Simulation summary

| formula | symmetry | system | method | remark | net spin moment of the cell [μB] | largest spin moment on one atom [μB] |
|---|---|---|---|---|---|---|
| Y2Ni2O7 | Fd-3m | neutral yttrium-site vacancy, 44-atom cell | DFT (PBEsol) | - | 2.999 | 0.287 |
| FeGa3 | P42/mnm | Pb substituting for Ga (2-fold site), 4.17% Pb | SOGGA | doubtful: the moment doesn't fit the electron count, so bands are partly filled on this k-mesh | 0.832 | 0.146 |